First-principles data

Q: What does PBE0-D3(BJ)//ωB97X-D3(BJ) give for gaseous AsH(NEt2)2 (name: bis(diethylamino)arsine) (remark: not checked against measurements)?
A: The VIE is 7.28 eV and the adiabatic ionization energy is 6.93 eV.

Q: What does r2SCAN-D4//ωB97X-D3(BJ) give for gaseous PdH(hfac) (name: (hexafluoroacetylacetonato)hydridopalladium) (remark: not checked against measurements)?
A: The VIE is 9.43 eV, the ionization energy (adiabatic, cation rearranged) is 7.92 eV, the vertical electron affinity is 2.20 eV, the adiabatic electron affinity is 2.50 eV and the vertical photodetachment energy of the anion is 3.17 eV.

Task: estimate the r2SCAN-D4//ωB97X-D3(BJ) result for gaseous MgPhCl (name: chloro(phenyl)magnesium) (remark: not checked against measurements).
Answer: VIE 8.93 eV, ionization energy (adiabatic, cation rearranged) 8.02 eV, vertical electron affinity 0.23 eV, adiabatic electron affinity 0.93 eV and vertical photodetachment energy of the anion 1.56 eV

Task: estimate the ωB97M-V//ωB97X-D3(BJ) result for gaseous MnCp(CO)2(NH3) (name: amminedicarbonyl(cyclopentadienyl)manganese) (remark: not checked against measurements).
Answer: VIE 6.42 eV and vertical detachment energy (VDE) of the anion as a loosely bound fragment complex 1.79 eV

Q: What does CCSD(T)//ωB97X-D3(BJ) give for gaseous AlH(NiPr2) (name: (diisopropylamido)hydridoaluminium) (remark: not checked against measurements)?
A: The VIE is 7.17 eV, the adiabatic ionization energy is 5.88 eV, the vertical electron affinity is 0.68 eV, the adiabatic electron affinity is 1.18 eV and the vertical photodetachment energy of the anion is 1.45 eV.

Task: estimate the PBE0-D3(BJ)//ωB97X-D3(BJ) result for gaseous Ge(OH)(iPr-amd) (name: (N,N'-diisopropylacetamidinato)(hydroxo)germanium) (remark: not checked against measurements).
Answer: VIE 7.68 eV and adiabatic ionization energy 7.19 eV

Task: estimate the ωB97M-V//ωB97X-D3(BJ) result for gaseous LaH(iPr)2 (name: hydridodiisopropyllanthanum) (remark: not checked against measurements).
Answer: VIE 7.21 eV, adiabatic ionization energy 6.44 eV, vertical electron affinity 0.05 eV, AEA with rearrangement upon electron attachment 0.27 eV and vertical detachment energy of the rearranged anion 0.48 eV

Task: estimate the ωB97M-V//ωB97X-D3(BJ) result for gaseous TeH(NHtBu) (name: (tert-butylamido)hydridotellurium) (remark: not checked against measurements).
Answer: VIE 8.28 eV, AEA to a weakly bound anionic complex of fragments 0.51 eV and vertical detachment energy (VDE) of the anion as a loosely bound fragment complex 2.38 eV

Task: estimate the PBE0-D3(BJ)//ωB97X-D3(BJ) result for gaseous LaCp2Br (name: bromobis(cyclopentadienyl)lanthanum) (remark: not checked against measurements).
Answer: VIE 8.17 eV, adiabatic ionization energy 7.91 eV, vertical electron affinity 0.61 eV, adiabatic electron affinity 0.74 eV and vertical photodetachment energy of the anion 0.76 eV

Task: estimate the r2SCAN-D4//ωB97X-D3(BJ) result for gaseous Zr(OMe)4(NCMe) (name: (acetonitrile)tetramethoxozirconium) (remark: not checked against measurements).
Answer: VIE 7.94 eV, adiabatic ionization energy 7.57 eV and vertical detachment energy of the rearranged anion 2.46 eV

Q: What does CCSD(T)//ωB97X-D3(BJ) give for gaseous GeH(OMe)3 (name: trimethoxygermane) (remark: not checked against measurements)?
A: The VIE is 10.40 eV and the adiabatic ionization energy is 9.64 eV.

Task: estimate the r2SCAN-D4//ωB97X-D3(BJ) result for gaseous SiMe3(hfac) (name: (hexafluoroacetylacetonato)trimethylsilane) (remark: not checked against measurements).
Answer: VIE 9.38 eV, IP_ad (cation is a complex of weakly interacting fragments) 8.23 eV, vertical electron affinity 1.06 eV, adiabatic electron affinity 1.75 eV and vertical photodetachment energy of the anion 2.16 eV

Q: What does r2SCAN-D4//ωB97X-D3(BJ) give for gaseous V(O)Et3 (name: triethyloxovanadium) (remark: not checked against measurements)?
A: The VIE is 8.87 eV, the ionization energy (adiabatic, cation rearranged) is 6.61 eV, the vertical electron affinity is 0.45 eV, the adiabatic electron affinity is 1.11 eV and the vertical photodetachment energy of the anion is 1.50 eV.

Q: What does B2GP-PLYP-D3(BJ)//ωB97X-D3(BJ) give for gaseous Sc(tBu)Cl2 (name: (tert-butyl)dichloroscandium) (remark: not checked against measurements)?
A: The VIE is 8.35 eV, the ionization energy (adiabatic, cation rearranged) is 7.61 eV, the vertical electron affinity is 0.62 eV, the adiabatic electron affinity is 1.12 eV and the vertical photodetachment energy of the anion is 1.51 eV.

Q: What does B2GP-PLYP-D3(BJ)//ωB97X-D3(BJ) give for gaseous BMe2(tBu) (name: (tert-butyl)dimethylborane)?
A: The VIE is 9.69 eV and the adiabatic ionization energy is 8.69 eV.

Task: estimate the ωB97M-V//ωB97X-D3(BJ) result for gaseous Cr(CO)4(PMe3) (name: tetracarbonyl(trimethylphosphine)chromium) (remark: not checked against measurements; the double hybrid and the other functionals disagree).
Answer: VIE 7.00 eV and vertical electron affinity 1.08 eV

Q: What does ωB97M-V//ωB97X-D3(BJ) give for gaseous W(C2Me2)(CO)5 (name: (2-butyne)pentacarbonyltungsten) (remark: not checked against measurements)?
A: The VIE is 7.15 eV, the adiabatic ionization energy is 6.88 eV, the AEA to a weakly bound anionic complex of fragments is 0.77 eV and the vertical detachment energy (VDE) of the anion as a loosely bound fragment complex is 1.90 eV.

Task: estimate the r2SCAN-D4//ωB97X-D3(BJ) result for gaseous V(NtBu)F3 (name: (tert-butylimido)trifluorovanadium) (remark: not checked against measurements; the double hybrid and the other functionals disagree).
Answer: VIE 10.12 eV

Task: estimate the r2SCAN-D4//ωB97X-D3(BJ) result for gaseous GaCl2(hmds) (name: (bis(trimethylsilyl)amido)dichlorogallium) (remark: this method's mean absolute error is over its lab check's limit).
Answer: VIE 8.49 eV

Q: What does CCSD(T)//ωB97X-D3(BJ) give for gaseous SbCl3(OMe2) (name: trichloro(dimethyl ether)antimony) (remark: not checked against measurements)?
A: The VIE is 9.93 eV, the adiabatic ionization energy is 9.30 eV, the vertical electron affinity is 0.09 eV, the AEA to a weakly bound anionic complex of fragments is 1.62 eV and the vertical detachment energy (VDE) of the anion as a loosely bound fragment complex is 3.67 eV.

Task: estimate the PBE0-D3(BJ)//ωB97X-D3(BJ) result for gaseous BH(iPr)2 (name: diisopropylborane).
Answer: VIE 9.59 eV and adiabatic ionization energy 8.75 eV

Q: What does r2SCAN-D4//ωB97X-D3(BJ) give for gaseous Co(EtCp)F (name: (ethylcyclopentadienyl)fluorocobalt) (remark: not checked against measurements)?
A: The VIE is 8.07 eV, the vertical electron affinity is 1.20 eV, the adiabatic electron affinity is 1.31 eV and the vertical photodetachment energy of the anion is 1.37 eV.

Q: What does ωB97M-V//ωB97X-D3(BJ) give for gaseous Pd(NH2)(acac) (name: (acetylacetonato)(amido)palladium) (remark: not checked against measurements)?
A: The VIE is 8.33 eV, the adiabatic ionization energy is 7.54 eV, the vertical electron affinity is 0.92 eV, the adiabatic electron affinity is 1.62 eV and the vertical photodetachment energy of the anion is 2.23 eV.

Q: What does PBE0-D3(BJ)//ωB97X-D3(BJ) give for gaseous RhOI2 (name: diiodooxorhodium) (remark: not checked against measurements; this method's vertical and adiabatic electronic energies are in an impossible order, so at least one is poor)?
A: The VIE is 9.08 eV and the ionization energy (adiabatic, cation rearranged) is 9.40 eV.

Task: estimate the B2GP-PLYP-D3(BJ)//ωB97X-D3(BJ) result for gaseous Pt(CO)2(NCMe) (name: (acetonitrile)dicarbonylplatinum) (remark: not checked against measurements).
Answer: VIE 9.10 eV, ionization energy (adiabatic, cation rearranged) 7.41 eV and vertical electron affinity 0.17 eV

Q: What does ωB97M-V//ωB97X-D3(BJ) give for gaseous TaO(OH)(OtBu)2 (name: bis(tert-butoxo)(hydroxo)oxotantalum) (remark: not checked against measurements)?
A: The VIE is 10.03 eV and the adiabatic ionization energy is 9.20 eV.

Task: estimate the PBE0-D3(BJ)//ωB97X-D3(BJ) result for gaseous P(SiMe3)Cl2 (name: dichloro(trimethylsilyl)phosphine) (remark: not checked against measurements).
Answer: VIE 8.56 eV, adiabatic ionization energy 7.96 eV, adiabatic electron affinity 1.29 eV and vertical photodetachment energy of the anion 3.21 eV

Q: What does B2GP-PLYP-D3(BJ)//ωB97X-D3(BJ) give for gaseous Hf(NMe2)3(SMe) (name: tris(dimethylamido)(methanethiolato)hafnium) (remark: not checked against measurements)?
A: The VIE is 7.86 eV and the adiabatic ionization energy is 7.20 eV.

Task: estimate the CCSD(T)//ωB97X-D3(BJ) result for gaseous Mo(C6H6)(CO) (name: (benzene)(carbonyl)molybdenum) (remark: not checked against measurements).
Answer: VIE 6.65 eV, adiabatic ionization energy 6.54 eV, vertical electron affinity 0.53 eV, adiabatic electron affinity 0.80 eV and vertical photodetachment energy of the anion 0.98 eV

Q: What does B2GP-PLYP-D3(BJ)//ωB97X-D3(BJ) give for gaseous VCp(OH) (name: (cyclopentadienyl)(hydroxo)vanadium) (remark: not checked against measurements)?
A: The VIE is 6.96 eV and the adiabatic ionization energy is 6.84 eV.

Task: estimate the CCSD(T)//ωB97X-D3(BJ) result for gaseous MoO2Cl2(AsH3) (name: (arsine)dichlorodioxomolybdenum) (remark: not checked against measurements).
Answer: VIE 10.34 eV, adiabatic ionization energy 9.16 eV, vertical electron affinity 1.40 eV, AEA to a weakly bound anionic complex of fragments 2.64 eV and vertical detachment energy (VDE) of the anion as a loosely bound fragment complex 3.04 eV

Task: estimate the B2GP-PLYP-D3(BJ)//ωB97X-D3(BJ) result for gaseous Te(NHMe)(NEtMe) (name: (ethylmethylamido)(methylamido)tellurium) (remark: not checked against measurements).
Answer: VIE 7.85 eV, adiabatic electron affinity 0.34 eV and vertical photodetachment energy of the anion 1.50 eV